Computed values

PBEsol on HSE06 geometries predicts that the silicon-copper pair (Si<sub>Hf</sub>–Cu<sub>i</sub>) in monoclinic hafnium oxide in P2<sub>1</sub>/c (charge 0, spin 1/2, about C1 symmetry, nucleus: Si with 3 O at 1.64 to 1.67 Å, 1 Cu at 2.16 Å and 1 Hf at 2.85 Å, part of the defect, 2.16 Å from the atom with the most spin) has a Voronoi atomic spin population ρ of 0.270 electrons.